Ba2MgAsSb (Cmc2_1) by r²SCAN => conduction-band effective mass 0.39 m_e